First-principles data

Q: What does vdW-DF-cx give for monoclinic Ge5 Si1 Ti3 in C2 (remark: doubtful: it includes the strain energy of another functional's geometry)?
A: The E_form is -0.48 eV atom⁻¹.

Task: estimate the GFN1-xTB (tight binding) result for neutral Si(C) (site 2 of 2) in orthorhombic C3 Ge2 Si3 in Amm2 (32-atom simulation cell).
Answer: density of electronic states g(E) within roughly 0.4 eV on either side of the Fermi level 0.112 states/eV per atom

Task: estimate the DFT-LDA result for the orthorhombic Ba2 Bi2 Sn1(100) surface in Cmc21 (film thickness 9.4 Å).
Answer: electron affinity 2.80 eV

Task: estimate the r2SCAN meta-GGA result for Ti(Ga) (site 2 of 3) in monoclinic Ga5 In1 Sb6 in P2 (substitution level 1/10).
Answer: substitution energy 0.80 eV